Computed values

Calculations on an Au8InSn2(100) slab [C2/m] (d_slab = 14.7 Å) with HSE06 yield a calculated bandgap energy of 0.00 eV.
Calculations on BaAg2Te2 [Pnma] with HISS yield a calculated bandgap energy of 1.81 eV.